First-principles data

At the r2SCAN level, Ca₆Al₂NF [Fm3̄m] shows a reflectance (450 nm) of 43 %, a reflectance (550 nm) of 32 %, a reflectance (633 nm) of 29 % and a reflectance (650 nm) of 29 %.

At the r2SCAN level, Ag₆InSb [P4/mmm] shows a reflectance (450 nm) of 65 %, a reflectance (550 nm) of 61 %, a reflectance (633 nm) of 68 % and a reflectance (650 nm) of 69 %.

According to r2SCAN, LaIrAl₁₁ [C2/m] has a reflectance (450 nm) of 69 %, a reflectance (550 nm) of 73 %, a reflectance (633 nm) of 75 % and a reflectance (650 nm) of 75 %.

At the r2SCAN level, ZrTiNi₂Cu₂Al₂ [P4̄m2] shows a reflectance (450 nm) of 44 %, a reflectance (550 nm) of 44 %, a reflectance (633 nm) of 41 % and a reflectance (650 nm) of 41 %.

According to r2SCAN, Hf₄Zn₂CN [P3̄m1] has a reflectance (450 nm) of 44 %, a reflectance (550 nm) of 46 %, a reflectance (633 nm) of 50 % and a reflectance (650 nm) of 49 %.

At the r2SCAN level, Sc₂Pd₅Ag [Pbam] shows a reflectance (450 nm) of 69 %, a reflectance (550 nm) of 61 %, a reflectance (633 nm) of 56 % and a reflectance (650 nm) of 56 %.

According to r2SCAN, Ti6NiC4 [Cmcm] has a reflectance (450 nm) of 48 %, a reflectance (550 nm) of 46 %, a reflectance (633 nm) of 45 % and a reflectance (650 nm) of 45 %.

According to r2SCAN, Mg2Au2Ga3 [C2/m] has a reflectance (450 nm) of 67 %, a reflectance (550 nm) of 68 %, a reflectance (633 nm) of 67 % and a reflectance (650 nm) of 67 %.

According to r2SCAN, MgPt₆Zn₈ [R3̄] has a reflectance (450 nm) of 59 %, a reflectance (550 nm) of 57 %, a reflectance (633 nm) of 66 % and a reflectance (650 nm) of 69 %.

At the r2SCAN level, Sc₄CBi₂ [I4/mmm] shows a reflectance (450 nm) of 40 %, a reflectance (550 nm) of 35 %, a reflectance (633 nm) of 34 % and a reflectance (650 nm) of 33 %.

According to r2SCAN, ScZr₄ [Imma] has a reflectance (450 nm) of 57 %, a reflectance (550 nm) of 55 %, a reflectance (633 nm) of 55 % and a reflectance (650 nm) of 55 %.

At the r2SCAN level, TiVMoCo [F4̄3m] shows a reflectance (450 nm) of 65 %, a reflectance (550 nm) of 64 %, a reflectance (633 nm) of 68 % and a reflectance (650 nm) of 67 %.

According to r2SCAN, Sr₂In₃Sn₂ [C2/m] has a reflectance (450 nm) of 61 %, a reflectance (550 nm) of 65 %, a reflectance (633 nm) of 64 % and a reflectance (650 nm) of 64 %.

According to r2SCAN, Sc₂RuAl [Fm3̄m] has a reflectance (450 nm) of 44 %, a reflectance (550 nm) of 48 %, a reflectance (633 nm) of 44 % and a reflectance (650 nm) of 43 %.

At the r2SCAN level, SrZn2Sn2 [I4/mmm] shows a reflectance (450 nm) of 56 %, a reflectance (550 nm) of 53 %, a reflectance (633 nm) of 60 % and a reflectance (650 nm) of 62 %.

According to r²SCAN+rVV10, La5CoSb2 [Pbam] has a reflectance (450 nm) of 43 %, a reflectance (550 nm) of 44 %, a reflectance (633 nm) of 45 % and a reflectance (650 nm) of 44 %.